Computed values

With DFT (r2SCAN), we obtain for CuBSSe in I212121 a formation energy per atom of -0.32 eV atom⁻¹.